Crystal	Symmetry	Case	Theory	Volume [A^3/atom]
Ti$_{3}$CN$_{2}$	No. 164	+1.5% isotropic strain within the (0001) plane	r2SCAN meta-GGA	9.9
SnSeS	No. 164	-	PBE+D3(BJ)	24.0